{"formula": "MnRhVSe4", "sg": "P1", "xc": "r2SCAN", "volume [Å³/atom]": 19.9}
{"formula": "monoclinic C13H18BF4NO2", "sg": "#4", "xc": "r2SCAN+rVV10", "volume [Å³/atom]": 8.8}
{"formula": "tetragonal V4Zn", "sg": "#139", "xc": "r2SCAN", "volume [Å³/atom]": 13.7}
{"formula": "orthorhombic Gd3AlS6", "sg": "#36", "xc": "r2SCAN", "volume [Å³/atom]": 23.4}
{"formula": "orthorhombic Y2MgRu2", "sg": "#71", "xc": "r2SCAN", "volume [Å³/atom]": 21.1}
{"formula": "cubic Sc7In", "sg": "#225", "xc": "r2SCAN", "volume [Å³/atom]": 24.2}
{"formula": "orthorhombic PuCu2", "sg": "#74", "xc": "r2SCAN", "volume [Å³/atom]": 17.8}
{"formula": "orthorhombic Mo12PtSi3", "sg": "#47", "xc": "r2SCAN", "volume [Å³/atom]": 14.8}
{"formula": "hexagonal BaNi2Al9", "sg": "#191", "xc": "r2SCAN", "volume [Å³/atom]": 17.8}
{"formula": "hexagonal Cr4GaC2S", "sg": "#187", "xc": "r2SCAN", "volume [Å³/atom]": 11.8}
{"formula": "orthorhombic YAg5Zn2", "sg": "#71", "xc": "r2SCAN", "volume [Å³/atom]": 18.7}
{"formula": "monoclinic Na2(O2)Cl", "sg": "#12", "xc": "r2SCAN", "volume [Å³/atom]": 16.9}